Calculations on missing O atom near the interface of amorphous La₂O₃ with amorphous HfO₂ (within a-La₂O₃, 5.8 Å beyond interface 2, first shell of 4 La) with HSE06 (remark: one site in one model; includes a wider rearrangement of the stack; not converged with the cell's size; a lower structure may be missing; this method missed its lab check; includes rebonding) yield a vertical transition level relative to the a-La₂O₃ valence band maximum, q = +2 → +1 of 4.32 eV, an E_rel (q: +2 → +1, after the vertical transition) of 0.99 eV, a vertical transition level relative to the a-La₂O₃ valence band maximum, q = +1 → +2 of 2.31 eV, an E_rel (q: +1 → +2, after the vertical transition) of 1.03 eV and a mass-weighted atomic displacement on charge capture or emission, ΔQ (+2/+1) of 10.6 amu^½ Å.